Simulation summary

Q: What does PBEsol give for RuBiO3 (Pm-3m)?
A: The net magnetic moment is 0.17 μB/atom.

Task: estimate the PBEsol result for Ga4Al2P5Sb (Cm) (+1.6% biaxial strain parallel to (010), zero out-of-plane strain).
Answer: hole mass (harmonic mean over directions) 0.184 m_e, energy relative to the unstrained cell 6.026 meV/atom and mean in-plane stress, positive in tension 2.853 GPa